We ran r2SCAN meta-GGA on Hf0.5Zr0.5O2 in the tetragonal P42/nmc structure with Gd replacing 12.5% of the cations, charge-balanced by vacancies on 3.12% of the O sites (film constrained in plane to the (111) net of the polar phase, biaxially strained by +2%, own lowest-energy orientation, alloy modeled by one Hf14Zr14Gd4O62 SQS) (remark: not checked against measurements; the tetragonal cell is distorted, and is tetragonal only on average) and found that its mean electronic dielectric constant is 4.74.
We ran ωB97M(2)//PBE0-D3(BJ) on gaseous TiEt2 and found that its triplet → BS singlet spin-state energy ΔE is 30.4 kJ mol⁻¹.